Calculations on an O atom (bonded to 2 Ga; 3.89 Å from the defect) at interstitial H (charge -1; as H on metal; nearest metals Zn at 1.7 Å, In at 1.9 Å, Ga at 3.1 Å, Ga at 3.4 Å and Zn at 3.4 Å) in reduced-density amorphous InGaZnO$_4$ (ρ = 5.53 g cm⁻³) with HSE06 on r2SCAN geometries (remark: such values missed their lab check; a learned potential made the glass; usually not the lowest form at this charge) yield a C_Q(¹⁷O) of 5.14 MHz.